Calculated properties

According to TASK, the (10-10) surface of Ca3N2 (space group R-3c) (5.3 Å film) has an IP of 1.77 eV. At the HSE06 hybrid DFT level, the (010) surface of HgZn2SSe2 (space group Cm) (8.0 Å film) shows an IP of 6.27 eV. According to HSE06 hybrid DFT, the (001) monoclinic ScInZnSe3 surface (space group P21/m) (9.7 Å thick film) has an IP of 5.46 eV. At the optB86b-vdW+U level, a sheet of Sn3ZnO4 (space group Amm2) (3 layers) (remark: doubtful) shows an IP of 4.12 eV. According to DFT-LDA, the (11-20) trigonal RbMgIrCl6 surface (space group P312) (6.3 Å thick film) has an IP of 6.32 eV. According to GGA-PBEsol, the (010) orthorhombic Ag2GeSSe2 surface (space group Cmc21) (3.6 Å thick film) has an IP of 5.25 eV. According to HSE06 hybrid DFT, the (100) tetragonal YCuBi2 surface (space group P4/nmm) (4.5 Å thick film) has an IP of 4.28 eV. At the GGA-PBEsol level, the (100) tetragonal TiSiO4 surface (space group P-421m) (10.9 Å thick film) shows an IP of 7.65 eV.